Calculated properties

InGaZnO4 (amorphous), O atom (bonded to 1 In, 2 Ga and 1 Zn; 2.78 Å from the defect) at interstitial H (charge -1; as a hydroxyl; nearest metals Zn at 2.3 Å, Ga at 2.3 Å, In at 2.6 Å, Ga at 2.7 Å and Ga at 3.2 Å) | r²SCAN (remark: such values missed their lab check; a learned potential made the glass; it may ionize in a larger cell; metals trap two of the electrons, and in HSE06 such forms are almost never as stable as charge +1; includes a lasting rearrangement of the glass) | ¹⁷O NMR quadrupolar coupling parameter C_Q: -1.94 MHz | EFG tensor asymmetry: 0.65